{"compound": "In2PdSe4", "space_group": "#2", "method": "r2SCAN+rVV10", "heat of formation [eV/atom]": -0.50}